Simulation summary

1. MnFe₃ in Cmmm, orthorhombic: r2SCAN calculated band gap 0.00 eV